First-principles data

freestanding (101)-oriented Hf0.5Zr0.5O2 thin film 8 cation layers thick, cut from the ferroelectric orthorhombic Pca2_1 phase, polar axis c, Hf and Zr in alternate planes, with 4 H2O taken up on each face per 37 Å² cell by PBEsol on r²SCAN+rVV10 geometries (remark: not checked against measurements) → E_rel of the parent crystal (reference: bulk monoclinic P21/c) 55.2 meV per cation
a free-standing (101) film of 8 cation layers cut from polar orthorhombic (Pca21) HfO2, polar axis c, with 2 × (OH⁻ added on the positive face and H⁺ added on the negative face) per 36 Å² cell by HSE06 on r²SCAN+rVV10 geometries (remark: not checked against measurements) → E_rel of the parent crystal (reference: bulk monoclinic P21/c) 72.4 meV per cation
a free-standing (111) film of 4 cation layers cut from cubic (Fm-3m) ZrO2, bare, held to its symmetry by PBEsol on r²SCAN+rVV10 geometries (remark: not checked against measurements) → E_rel of the parent crystal (reference: bulk monoclinic P21/c) 143.3 meV per cation